Calculated properties

In experiments on unstrained Ge (diamond, Fd-3m), the density is 5.32 g/cm³ (298 K). Ge ((001) plane strained biaxially by +0.75%) was studied in GGA-PBEsol, where its density equals 5.241 g cm⁻³, its mean distance to the closest neighbouring atom equals 2.463 Å, its minimum distance from Ge to its nearest neighbors equals 2.463 Å, its distance from germanium to the furthest atom in its first coordination sphere equals 2.463 Å and its strain component in the direction normal to (001) equals -0.577 %.

Within GGA-PBEsol, TaTiC2 (P4/mmm) is found to have a density of 10.01 g cm⁻³, a mean distance to the closest neighbouring atom of 2.184 Å, a mean Ta–neighbor distance (6 nearest neighbors) of 2.189 Å and a mean Ti–neighbor distance (6 nearest neighbors) of 2.189 Å.

Experiment gives BeTe (F-43m) a density of 5.09 g/cm³. wurtzite BeTe (P63mc) was studied in GGA-PBEsol, where its density equals 5.137 g cm⁻³, its mean distance to the closest neighbouring atom equals 2.427 Å, its lattice parameter a equals 3.953 Å, its c equals 6.528 Å and its ⟨d_NN⟩ (Be site, 4-fold coordination) equals 2.430 Å.

Within GGA-PBEsol, trigonal NbAlC₂ (#156) (remark: doubtful: the cell's symmetry or starting geometry may have kept it from a lower structure) is found to have a density of 4.904 g cm⁻³, a mean distance to the closest neighbouring atom of 2.064 Å, a lattice parameter a of 3.574 Å, a c of 4.404 Å and a ⟨d_NN⟩ (Al site, 4-fold coordination) of 2.096 Å.

Pd2CuSb (P3m1) was studied in GGA-PBEsol, where its density equals 10.09 g cm⁻³, its mean distance to the closest neighbouring atom equals 2.616 Å, its lattice parameter a equals 3.074 Å, its c equals 8.013 Å and its ⟨d_NN⟩ (Sb site, 12-fold coordination) equals 2.882 Å.

tetragonal ordered GaP₀.₅Sb₀.₅ (#115) was studied in GGA-PBEsol, where its density equals 5.044 g cm⁻³, its mean distance to the closest neighbouring atom equals 2.458 Å, its lattice parameter a equals 4.077 Å, its c equals 5.787 Å and its ⟨d_NN⟩ (Ga site, 4-fold coordination) equals 2.503 Å.

YNiSb (F-43m) (+3% uniaxial strain along [001]) was studied in GGA-PBEsol, where its density equals 7.121 g cm⁻³, its mean distance to the closest neighbouring atom equals 2.733 Å, its minimum distance from Sb to its nearest neighbors equals 2.733 Å, its distance from antimony to the furthest atom in its first coordination sphere equals 2.733 Å and its avg. transverse strain ε_T equals -0.531 %.

Within GGA-PBEsol, MoZr2C2N (P3m1) is found to have a density of 7.560 g cm⁻³, a mean distance to the closest neighbouring atom of 2.235 Å, a lattice parameter a of 3.214 Å, a c of 7.769 Å and a ⟨d_NN⟩ (Mo site, 6-fold coordination) of 2.210 Å.

tetragonal ordered BeSe₀.₅S₀.₅ (#115) was studied in GGA-PBEsol, where its density equals 3.454 g cm⁻³, its mean distance to the closest neighbouring atom equals 2.140 Å, its mean Se–neighbor distance (4 nearest neighbors) equals 2.201 Å and its mean S–neighbor distance (4 nearest neighbors) equals 2.120 Å.

When TiNi2Al (Fm-3m) is measured, the density is 6.38 g/cm³ (DO3) and a = 5.85 Å (L2_1 (Heusler)). Within GGA-PBEsol, beta′-TiNi₂Al is found to have a density of 6.450 g cm⁻³, a mean distance to the closest neighbouring atom of 2.524 Å, a lattice parameter a of 5.828 Å and a ⟨d_NN⟩ (Ni site, 8-fold coordination) of 2.524 Å.

Experiment gives unstrained ZnS (sphalerite, F-43m) a density of 4.09 g/cm³. zinc-blende ZnS (F-43m) (-1.5% biaxial strain in the (001) plane) was studied in GGA-PBEsol, where its density equals 4.277 g cm⁻³, its mean distance to the closest neighbouring atom equals 2.308 Å, its minimum distance from S to its nearest neighbors equals 2.308 Å and its distance from sulfur to the furthest atom in its first coordination sphere equals 2.308 Å.

As measured, unstrained GaSb (cubic, F-43m) has a density of 5.61 g/cm³. GaSb ((001) plane strained biaxially by -2%) was studied in GGA-PBEsol, where its density equals 5.711 g cm⁻³, its mean distance to the closest neighbouring atom equals 2.625 Å, its minimum distance from Ga to its nearest neighbors equals 2.625 Å, its distance from gallium to the furthest atom in its first coordination sphere equals 2.625 Å and its strain component in the direction normal to (001) equals 1.718 %.

As measured, K2Te (Fm-3m) has a density of 2.52 g/cm³ (fluorite, pycnometric) and a = 8.15 Å (fluorite, X-ray diffraction). Within GGA-PBEsol, cubic K₂Te (#225) is found to have a density of 2.573 g cm⁻³, a mean distance to the closest neighbouring atom of 3.507 Å, a lattice parameter a of 8.100 Å and a ⟨d_NN⟩ (Te site, 8-fold coordination) of 3.507 Å.

Within GGA-PBEsol, hexagonal Mo₂CAl (#187) is found to have a density of 7.444 g cm⁻³, a mean distance to the closest neighbouring atom of 2.307 Å, a lattice parameter a of 2.890 Å, a c of 7.121 Å and a ⟨d_NN⟩ (Al site, 6-fold coordination) of 2.756 Å.

Within GGA-PBEsol, Hf3TiNi4Sn4 (P-43m) is found to have a density of 9.955 g cm⁻³, a mean distance to the closest neighbouring atom of 2.587 Å, a lattice parameter a of 5.997 Å, a mean Hf–neighbor distance (4 nearest neighbors) of 2.607 Å and a mean Ti–neighbor distance (4 nearest neighbors) of 2.567 Å.

tetragonal ordered Hf₀.₅Ti₀.₅N (#123) (1/1 superlattice) was studied in GGA-PBEsol, where its density equals 10.07 g cm⁻³, its mean distance to the closest neighbouring atom equals 2.182 Å, its lattice parameter a equals 3.099 Å, its c equals 4.365 Å, its mean Hf–neighbor distance (6 nearest neighbors) equals 2.189 Å and its mean Ti–neighbor distance (6 nearest neighbors) equals 2.189 Å.